First-principles data

Within r2SCAN+rVV10, HBr adsorbate on fluorinated hexagonal La₂O₃(0001), σ(F) = 15.0 nm⁻² (molecular adsorption, coverage 0.83 nm⁻²) (remark: one of several forms of this termination; the surface is metastable, as it has a lower form; at best metastable, as a reacted form is lower in r2SCAN+rVV10) is found to have a shortest bond from adsorbate Br to surface La of 3.34 Å, a shortest hydrogen bond (Br-H···F, from the adsorbate's H to the acceptor) of 1.93 Å and a largest change in Br-H bond length on adsorption of 0.018 Å.